orthorhombic Cu$_{2}$ZnSiSe$_{4}$ by DFT-r2SCAN -> atomic volume 21 A^3/atom